{"compound": "RuFe2Mn", "space_group": "F-43m", "method": "r²SCAN", "permittivity at 633 nm (ε1)": -2.4, "permittivity at 633 nm (ε2)": 35}
{"compound": "MgRu3B4", "space_group": "Cmcm", "method": "r²SCAN", "mean Bader basin volume (Mg) [Å³]": 5.2, "mean Bader basin volume (Ru) [Å³]": 15.2, "mean Bader basin volume (B) [Å³]": 7.9}